First-principles data

formula & space group & case & method & remark & result \\
\hline
gas-phase conversion of W(CH3)6 to W(SiH3)(CH3)5 via silylation by SiH4 with release of CH4 & - & - & ωB97X-D3(BJ) & - & entropy of the singlet transition state relative to the separated reactants at 298 K and 1 bar -175.4 J/(mol K); change in zero-point energy on going from the free reactants to the singlet transition state 14.9 kJ/mol \\
amorphous Ga-Zn-O with Ga:Zn = 2:1 & - & O atom (neighbours Ga at 1.85 Å (which has 4 O), Ga at 1.87 Å (3 O), Zn at 2.17 Å (6 O); 2.92 Å from the defect) at an O vacancy (charge 0; the missing O was bonded to 2 Ga and 1 Zn; nearest metals Ga at 1.5 Å, Ga at 1.7 Å, Zn at 2.2 Å, Ga at 3.2 Å and Ga at 3.3 Å), smeared by 1 eV, energy axis anchored to the peak position measured for ZnO & r²SCAN with half a core hole & such values missed their lab check; a learned potential made the glass & oxygen K-edge XAS onset (0.25 Mb cross-section threshold) 531.47 eV; O K-edge XAS centroid (528–548 eV) 539.10 eV; location of the 1st of 4 maxima in the O K-edge absorption cross-section 532.6 eV; O K-edge NEXAFS peak energy (2nd peak out of 4) 536.0 eV; energy of the 3rd of 4 absorption maxima at the oxygen K edge 538.2 eV; E_peak (O K-edge XAS, peak 4 of 4) 541.7 eV \\
Cp adsorbed on Mo/Si-terminated tetragonal MoSi2(110) & - & - & rev-vdW-DF2 & - & adsorbate net charge from Bader charge analysis -1.42 e; ΔΦ (after minus before adsorption) at one adsorbate per 1.25 nm² -0.46 eV; highest unscaled harmonic adsorbate frequency ω_max 3121 1/cm \\
initially clean asymmetric-dimer Ge(100)-p(2×2) with F added to a coverage of 15.6 × 10¹⁴ atoms/cm² & - & recoil ejection of F from the surface, F recoil perpendicular to and away from the surface, outermost site, 1 F–Ge surface bond, cell area 1.28 nm², 0 K & DFT-r2SCAN & - & initial length of the F–Ge bond to the surface 1.72 Å; pre-recoil Bader charge QB of the F that receives the kick -0.62 e \\
TiN(111) covered by 2/3 ML O + 1/3 ML OH, both on the N sites that continue the bulk lattice & - & C atom (in C2H6Al; bonded to 3 H and Al; C-Al 1.95 Å) of the adsorbed product of the step O-H* + AlMe3 → O-AlMe2* + CH4, at a coverage of 1.08/nm² & RPBE ΔSCF on r²SCAN+rVV10 geometries & its lab check passed, but had no case like this; an idealized termination; the product may have lower forms; the hole is probably overscreened in this small cell & C 1s BE (vs. EF, one-point calibration to experiment) 283.51 eV \\
monoclinic ZrO2 & P21/c & N on O's site next to Nb on Zr's site, charge +1, spin 1/2, on the O site with 3 Zr at a mean 2.09 Å, about C1 symmetry, nucleus: Nb with 6 O at 1.91 to 2.23 Å and 1 N at 2.02 Å, part of the defect, 2.02 Å from the atom with the most spin & DFT-HSE06 & transition-metal guests' couplings missed their lab check; this charge is never the stable one & smallest-magnitude ⁹³Nb A-tensor eigenvalue -40.9 MHz; intermediate-magnitude principal value of the ⁹³Nb hyperfine tensor -45.6 MHz; largest-magnitude ⁹³Nb A-tensor eigenvalue -52.0 MHz; core-polarization contribution to the ⁹³Nb isotropic hyperfine coupling constant 1.49 MHz \\
orthorhombic Si2N2O & Cmc21 & Al_Si-Al_Si pair, charge +1, spin 3/2, about C1 symmetry, nucleus: N with 2 Si at 1.77 Å and 1 Al at 1.90 Å, 2.88 Å from the atom with the most spin & DFT-HSE06 & - & ¹⁴N principal hyperfine coupling constant (smallest in magnitude) -3.98 MHz; ¹⁴N A-tensor eigenvalue of intermediate magnitude -4.09 MHz; principal ¹⁴N hyperfine coupling constant of largest magnitude 32.6 MHz; core spin-polarisation contribution to the ¹⁴N Fermi contact term -12.0 MHz \\
Al(CH3)2F adsorbed on Al-terminated NiAl(100) & - & - & rev-vdW-DF2 & some starts fell apart, so it may be short-lived & d_min(Al_ads-Al_surf) 2.68 Å; shortest F-Al distance (adsorbate F, surface Al) 1.80 Å; Al–C bond length in the adsorbate 1.97 Å; Al–F bond length in the adsorbate 1.92 Å \\
Hf substituting for one Ni atom in the outermost layer of the ferromagnetic Ni(100) surface & - & - & rev-vdW-DF2 & - & perpendicular height of hafnium measured from the outermost atoms of the clean surface 0.35 Å; off-site relaxation distance of hafnium 0.35 Å; minimum Hf–Ni interatomic distance 2.53 Å; Bader charge on Hf 1.34 e; Δm_tot of the slab -3.6 μB; maximum atomic displacement d_max in the host 0.03 Å \\
amorphous In-Zn oxide (In:Zn = 1:3) & - & O atom (neighbours Zn at 2.06 Å (which has 3 O), In at 2.12 Å (5 O), In at 2.17 Å (5 O), In at 2.33 Å (6 O); 2.72 Å from the defect) at an O vacancy (charge 0; the missing O was bonded to 1 In and 3 Zn; nearest metals Zn at 1.6 Å, Zn at 1.8 Å, Zn at 1.8 Å, In at 2.6 Å and Zn at 3.1 Å), 1 eV broadening, energy scale calibrated to ZnO's measured peak & LAK with a full core hole on r²SCAN geometries & not checked against measurements; a learned potential made the glass & O K-edge absorption intensity at the top of peak 1 of 3 (as a cross section) 1.14 Mb; O K-edge absorption cross section at the 2nd of 3 peaks 0.52 Mb; O K-edge XANES intensity at the top of peak 3 of 3 (as a cross section) 0.64 Mb \\
tetragonal (P42/nmc) Hf0.5Zr0.5O2 with Eu on 6.25% of the cation sites and compensating vacancies on 1.56% of the O sites & - & stress-free, one quasi-random Hf15Zr15Eu2O63 cell & r²SCAN+rVV10 & - & mean bond length at O sites 2.153 Å \\
one Rh adatom on a single-layer h-BN sheet & - & - & DFT-PBEsol & the same calculation in r2SCAN+rVV10 missed its lab check on barriers & hopping barrier along the easiest diffusion direction 0.078 eV \\
otherwise clean InN(10-10) & - & reaction In(CH3)2* + H* → InCH3* + CH4(g) (elimination from an adsorbed fragment; the group's CH3 leaves with the other site's H) at two bonded surface atoms (In-H and N-In(CH3)2), 1.61 nm² cell & RPBE//r²SCAN+rVV10 & not checked against measurements; the initial surface has a lower form; the surface rearranged as it relaxed & energy change of reaction, final state = separated products -0.61 eV; reaction energy, final state = products on the surface before desorption -0.49 eV \\
tetragonal ZrSiO4 & I41/amd & P_Si defect, defect charge of -1 & DFT-r2SCAN & such values missed their lab check & O 1s EB(defective) − EB(pristine) in the initial-state picture for an atom 3.5 Å from the defect centre -0.13 eV; initial-state O 1s core-level shift (CLS) in binding energy vs. pristine bulk, mean over 2 atoms 3.6 Å from the defect centre -0.34 eV; O 1s EB(defective) − EB(pristine) in the initial-state picture for an atom 3.9 Å from the defect centre -0.43 eV; O 1s binding energy shift from the defect-free crystal in the initial-state approximation, for one atom 4.6 Å from the defect centre (lower value of 2 site types at this distance) -0.69 eV; initial-state O 1s core-level binding energy shift relative to the pristine crystal for an atom 4.6 Å from the defect center (higher value of 2 inequivalent site types at that distance) -0.49 eV \\
zinc blende ZnO with La on 8.33% of the cation sites and compensating vacancies on 4.17% of the cation sites & - & stress-free, one quasi-random Zn42La4O48 cell & DFT-r2SCAN & the same calculation in HSE06 missed its lab check & calculated bandgap energy (counting any defect levels) 1.56 eV \\
a single W adatom on Mo(110) with Ta in a quarter of its top layer & - & - & r²SCAN+rVV10 & the added element's arrangement is assumed & nearest Mo neighbor distance in the transition-state geometry of the most favorable hop 2.31 Å; height above the topmost atom of the clean surface at the saddle point of the lowest-barrier hop 1.82 Å; Bader charge at the transition state for the most favourable hop -0.29 e; adatom spin moment magnitude (Hirshfeld) at the lowest-barrier hopping saddle point 0.00 μB \\
monoclinic InGaZnO4 & P2/m & V_In-N_O pair, Ga and Zn ordered in rows, charge -1, spin 1/2, on the In site with 6 O at a mean 2.19 Å and the O site with 1 Ga and 3 In at a mean 2.15 Å, about C1 symmetry, nucleus: Zn with 4 O at 1.93 to 2.10 Å, 2.92 Å from the atom with the most spin & DD-PBE0 on HSE06 geometries & this charge is never the stable one & quadrupole coupling constant of ⁶⁷Zn 21.0 MHz; net spin within the atom's Voronoi cell 0.001 electrons \\
3-atom Ru cluster on CH3-terminated Si(111), with one CH3 per top-layer Si atom & - & lowest-energy isomer identified, without surface reaction & DFT-PBEsol & the same calculation in r2SCAN+rVV10 missed its lab check; may include a change of the surface itself; an atom lies within the surface; the lowest form lies wholly beneath the top layer; the flat form isn't level & E/atom above the bulk metal 0.77 eV; average binding energy per atom of the supported cluster, free-atom reference (positive = bound) 6.99 eV \\
Ir(111) + 1/4 ML O (fcc hollows, 2×2) & - & band of the bend of CH bonded to two C and Pt (mixed with the C-C stretch of CH bonded to two C and Pt; the 4th highest in wavenumber of 6 such; one mode per cell) at the reacting site after the step Pt(MeCp)Me3 → C9H15Pt* + H* (Pt(MeCp)Me3 dissociates at a C-H bond of the ring's methyl), 1.0 nm² surface cell & DFT-PBEsol & such values missed their lab check in r2SCAN+rVV10; the product may have lower forms & harmonic vibrational frequency 1006 1/cm \\
HCOOH* → CHOH* + O* on Ru(0001) precovered with 0.6 cymene nm⁻² & - & 1.59 nm² cell, cymene: p-cymene & RPBE//rev-vdW-DF2 & - & ETS − EIS, with the adsorbed reactant as initial state 0.78 eV \\
amorphous phase of TiSi2O6 & - & one He atom, at one cell's bottleneck, in a ring of 1 Ti, 7 Si and 8 O atoms, centred 1.73 Å from the nearest atom of the undisturbed glass, closest contact He to O 2.40 Å & transition-state theory on r²SCAN+rVV10 & not checked against measurements; a learned potential made the glass; uncertain by an order of magnitude or more; a real film may be far more permeable & log10(P in mol/m/s/Pa) for the given cell, dilute-gas regime, 25 °C -17.3; log10(P in mol/m/s/Pa) for the given cell, dilute-gas regime, 200 °C -15.8; log10(P in mol/m/s/Pa) for the given cell, dilute-gas regime, 400 °C -15.0; log10(P in mol/m/s/Pa) for the given cell, dilute-gas regime, 900 °C -14.1 \\
w-AlN & - & Ge_Al-B_Al pair, defect charge of -1 & DFT-r2SCAN & such values missed their lab check, which had only other elements & initial-state Al 2p core-level shift (CLS) in binding energy vs. pristine bulk, mean over 2 atoms 2.4 Å from the defect centre -0.56 eV; initial-state Al 2p core-level shift (CLS) in binding energy vs. pristine bulk, mean over 2 atoms 3.0 Å from the defect centre -0.93 eV; Al 2p EB(defective) − EB(pristine) in the initial-state picture for an atom 3.7 Å from the defect centre -0.28 eV; initial-state Al 2p core-level shift (CLS) in binding energy vs. pristine bulk, mean over 2 atoms 3.8 Å from the defect centre -0.34 eV; Al 2p EB(defective) − EB(pristine) in the initial-state picture for an atom 4.0 Å from the defect centre -0.88 eV; initial-state Al 2p core-level shift (CLS) in binding energy vs. pristine bulk, mean over 2 atoms 4.3 Å from the defect centre -0.44 eV \\
CO on clean RuO2(110) & - & 0.85 intact molecules per nm² & RPBE & the same calculation in r2SCAN+rVV10 missed its lab check; the slab's magnetism is unchecked & E_slab+ads − E_slab − E_ads,free -1.24 eV \\
surface reaction CHCNH* → CHCN* + H* over θ-CuAl2(101) (Al/Cu termination) & - & - & rev-vdW-DF2 & not checked against measurements & energy of reaction with all species adsorbed separately -0.21 eV \\
Pt interstitial in hydrogenated amorphous silicon nitride (a-SiN:H, 20 at.% H) & - & charge state -1, EF at midgap, averaged over the lowest-energy site of each cell & HSE06 on r²SCAN geometries & not checked against measurements; the glass is a bond-switching model; the glass settled further in some cells; charge or spin leaves the guest in some cells & solution energy relative to an isolated Pt atom -3.55 eV \\
oxygen vacancy near the interface between Al2O3 and As-terminated In0.5Ga0.5As(001) & - & in amorphous Al2O3, 5.2 Å from interface 1, where the upper (001) face of In0.5Ga0.5As, terminated by As, meets Al2O3, with 3 bonds to Al & HISS & one site in one model; not converged with the cell's size; a lower structure may be missing; the same calculation in HSE06 missed its lab check & spacing of the (q/q−1) and (q+1/q) charge transition levels, U_eff = ε(q/q−1) − ε(q+1/q), at q = +1 -0.14 eV \\
ferroelectric t-PbZr0.5Ti0.5O3(001) (P4mm) between (001)-oriented vanadium plates with no voltage across them & - & 17 cation planes thick, ending in (Zr,Ti)O2, ordered alloy, bcc V strained to fit the film, abrupt single-domain model & PBEsol with a finer k-mesh on r²SCAN+rVV10 geometries & the same calculation in HSE06 missed its lab check; the electrode is strained by up to 5.3%; carriers spilled into the film in r2SCAN+rVV10, so barriers and fields reflect a pinned band edge, not the interface; electrons in the film probably pin an interface's barrier & conduction-band offset from the electrode Fermi level (P away from the interface) 0.12 eV; electron Schottky barrier height with polarization pointing toward the interface -0.12 eV; Schottky barrier for holes ΦBp (P away from the contact) 2.27 eV; depth of the valence-band maximum below the electrode Fermi level (P toward the interface) 2.50 eV \\
conversion of adsorbed AlI3 and adsorbed NiCl2 into adsorbed AlClI3 and adsorbed NiCl on Al-terminated Ni2Al3(10-11) & - & - & RPBE//rev-vdW-DF2 & this method puts whole depositions too far uphill; an adsorbate has partly split & energy of reaction with all species adsorbed separately 0.55 eV \\
α-cristobalite SiO2(101) with a single-silanol surface concentration of 4.9 × 10¹⁴ cm⁻² & - & reaction O-ZnMe* + NH3 → O-Zn(NH2)* + CH4 (co-reactant's ligand exchange; following O-H* + ZnMe2 → O-ZnMe* + CH4; the grafted Zn is bonded to one O of the surface), cell area 1.63 nm² & r²SCAN+rVV10 & - & vibrational zero-point contribution to the energy barrier from the adsorbed state -0.11 eV; change in zero-point energy from the separated reactants to the transition state 0.00 eV; ΔZPE of adsorption prior to reaction 0.11 eV; ZPE(separated products) − ZPE(separated reactants) 0.01 eV \\
rutile SnO2 & P42/mnm & F on O's site next to In on Sn's site, charge +1, spin 1/2, about Cs symmetry, nucleus: Sn with 6 O at 2.05 to 2.08 Å, 4.87 Å from the atom with the most spin, mean of 2 alike & PBEsol on HSE06 geometries & - & net spin within the atom's Voronoi cell -0.001 electrons \\
cubic GaAs & - & Si_As-O_As pair, lowest-energy configuration for each charge state & DFT-HSE06 & - & Ω_rel at q = 0 -15.8 Å³; biaxial strain coefficient of the defect formation energy ((001) plane, tensile positive), lowest value over all orientations, charge state 0 76 meV/%; maximum dE_f/dε over defect orientations for biaxial tensile strain in the (001) plane, charge state 0 93 meV/%; dE_f/dε for uniaxial stress ∥ [110] (ε > 0 in tension, q = 0, min. over orientations) -1 meV/%; rate of change of the formation energy with uniaxial-stress tensile strain along [110], q = 0, highest value over orientations 79 meV/% \\
MIM structure with a monoclinic HfO2(010) dielectric, TiN(001) electrodes and 7.5 × 10¹⁴ cm⁻² of excess O & - & Hf atom (bonded to 6 O at 1.99 to 2.17 Å; 2.0 Å from the defect's centre; 3.1 Å into the monoclinic HfO2(010) from the electrode's outer plane) at an O vacancy (4.1 Å into the monoclinic HfO2(010) from the electrode's outer plane) in a stack & LAK ΔSCF on r²SCAN geometries & atoms' shifts narrowly missed their lab check; one small model of the interface; includes a wider rearrangement of the stack; atoms move off their sites; the defect has rebonded away from its first site; a lower structure may be missing; the frozen core made Hf's shifts 21% too large in test molecules & Hf 4f core-level shift relative to the same atom in the defect-free structure 0.23 eV \\